Simulation summary

According to harmonic transition-state theory on rev-vdW-DF2, the transfer of one hydrogen atom from HCOOH* to the surface, leaving COOH*, on Mo(110) initially covered with 2.3 EtCp groups/nm² (A = 1.75 nm²) (remark: this method missed its lab check on clean surfaces' barriers; the barrier may be far too high, as the path may not begin at the reactant's lowest pose; any barrier to entering the layer is left out) has a log10 of the reactive sticking probability at 300 °C, assuming no blocking by the layer of 0.0.

According to harmonic transition-state theory on RPBE//rev-vdW-DF2, splitting of SiH(CH3)3* into SiH(CH3)2* and CH3* on the (0001) face of ruthenium with preadsorbed oxygen at 9.8 × 10¹⁴ cm⁻² (A = 1.02 nm²) (remark: the barrier may be too high, as the path starts above the reactants' lowest state; the layer rearranges into a higher form than its reference, and a lower one may exist; any barrier to entering the layer is left out; DFT didn't follow the whole path; may be too fast, as any rise to the separated fragments isn't counted) has a log10 of the reactive sticking probability at 300 °C, assuming no blocking by the layer of -21.4.

According to harmonic transition-state theory on rev-vdW-DF2, Ir(CH2CHCH2)(CO)3(a) → Ir(CH2CCH2)(CO)3(a) + H(a) on the Ir(211) surface with a preadsorbed oxygen density of 7.7 atoms/nm² (A = 1.82 nm²) (remark: this method missed its lab check on clean surfaces' barriers; the barrier may be too high, as the path starts above the reactants' lowest state; may be too fast, as any rise to the separated fragments isn't counted) has a log10 of the reactive sticking probability at 300 °C, assuming no blocking by the layer of 0.0.

According to harmonic transition-state theory on RPBE//rev-vdW-DF2, Rh(hfac)(CO)2* → Rh(hfac)(CO)* + CO* on Rh(111) at 7.6 O per nm² precoverage (1.57 nm² cell, hfac: hexafluoroacetylacetonate) (remark: the layer has a lower arrangement that the search missed; the layer rearranges into a higher form than its reference, and a lower one may exist; the search may have missed a lower arrangement of the layer; may be too fast, as any rise to the separated fragments isn't counted) has a log10 of the reactive sticking probability at 300 °C, assuming no blocking by the layer of -15.2.